First-principles data

* In2Se (P-3m1), -0.5% equibiaxial strain in (11-20): DFT-LDA lowest zone-center optical phonon frequency (negative if imaginary) 94.10 1/cm
* BaCaAu4Si4 (Cmmm): HSE06 hybrid DFT lowest zone-center optical phonon frequency (negative if imaginary) 23.78 1/cm
* Rb2TeO3 (P321): r2SCAN meta-GGA lowest zone-center optical phonon frequency (negative if imaginary) 60.62 1/cm
* Fe2CoNi3 (P2/m): PET-OMat-S (machine-learned potential) lowest zone-center optical phonon frequency (negative if imaginary) 116.7 1/cm
* YHf2TaO8 (I-4m2): MACE-MPA-0 (machine-learned potential) lowest zone-center optical phonon frequency (negative if imaginary) -130.1 1/cm
* Cd2MgSTe2 (Imm2): r2SCAN meta-GGA lowest zone-center optical phonon frequency (negative if imaginary) 34.60 1/cm, lattice thermal conductivity at 300 K, averaged over x, y and z 4.494 W/(m K), orientation-averaged phonon thermal conductivity at 300 K for isotopically pure material 4.576 W/(m K)
* Mo4Pt3Rh (Cmm2): PET-OMat-S (machine-learned potential) lowest zone-center optical phonon frequency (negative if imaginary) 97.70 1/cm
* HfZr2Ru3 (P4/mmm), -3% uniaxial strain along [001]: MACE-MPA-0 (machine-learned potential) lowest zone-center optical phonon frequency (negative if imaginary) 72.08 1/cm
* InAsO4 (I4_1/a): HSE06 hybrid DFT lowest zone-center optical phonon frequency (negative if imaginary) 110.7 1/cm
* In2Al2P3As (P-4m2), -1.5% uniaxial strain along [110]: HSE06 hybrid DFT lowest zone-center optical phonon frequency (negative if imaginary) 54.42 1/cm
* Mg6InAl (P4/mmm): PET-MAD-S 1.6 (machine-learned potential) lowest zone-center optical phonon frequency (negative if imaginary) 93.39 1/cm
* NiPSe (Pmn2_1): r2SCAN meta-GGA lowest zone-center optical phonon frequency (negative if imaginary) 126.9 1/cm